## Mg2PdAu5 (Pbam)
r2SCAN meta-GGA results
absorptive part of the interband relative permittivity at 0.5 eV: 133
absorptive part of the interband relative permittivity at 0.75 eV: 60
absorptive part of the interband relative permittivity at 1 eV: 30
absorptive part of the interband relative permittivity at 1.25 eV: 19
absorptive part of the interband relative permittivity at 1.5 eV: 15
absorptive part of the interband relative permittivity at 2 eV: 10

## Y5Al2As (I4/mcm)
r2SCAN meta-GGA results
remark: metallic, and in good metals electrons carry most of the heat
bulk modulus divided by modulus of rigidity: 1.97
vl: 4.53 km s⁻¹
transverse wave speed cT: 2.49 km s⁻¹
Debye velocity: 2.77 km s⁻¹
ΘD: 280 K
amorphous limit of the lattice thermal conductivity: 0.61 W/m·K